Crystal, Case, Functional, Remark, Result
Ni(dmap) adsorbed on Al/Ni-terminated NiAl(110) precovered with 5.3 Al(CH3) per nm², "0.94 nm² cell, dmap: 1-dimethylamino-2-propoxide", r²SCAN+rVV10//rev-vdW-DF2, the same calculation in rev-vdW-DF2 missed its lab check on clean surfaces, "formation energy relative to Ni(s), CH4(g), H2O(g), NH3(g) and H2(g) 4.56 eV; change in adsorption energy relative to the clean surface (positive = weaker binding) 0.61 eV"
SiH3 adsorbed on Si-terminated NbSi2(10-12) precovered with 16.9 Nb per nm², 1.53 nm² cell, rev-vdW-DF2, this method missed its lab check on clean surfaces; the surface itself rearranges; the layer rearranges into a lower form than its reference; an adsorbed state may be short-lived; the layer is metastable, E_form using SiH4 gas and H2 gas as references -2.15 eV; change in adsorption energy relative to the clean surface (positive = weaker binding) -1.24 eV
Rh(CH2CHCHCH2)Cp adsorbed on Rh(211) precovered with 7.3 CO per nm², cell cross-section 1.78 nm^2, RPBE//rev-vdW-DF2, the same calculation in rev-vdW-DF2 missed its lab check on clean surfaces, formation energy (against Rh(CH2CHCHCH2)Cp(g)) 0.02 eV
PtOCp adsorbed on Pt(111), -, optB88-vdW//rev-vdW-DF2, "the same calculation in rev-vdW-DF2 missed its lab check; an adsorbate's ring lies on the surface, and has nearly left its metal", "formation energy relative to Pt(s), CH4(g), H2O(g) and H2(g) 6.44 eV"